With PBEsol, we obtain for ScYAl₄N₆ (space group Cm) an avg. NN distance at the Y site (4 neighbors) of 2.276 Å. Calculations on ScYGa2N4 (space group Pm) with PBEsol yield an avg. NN distance at the Y site (4 neighbors) of 2.223 Å.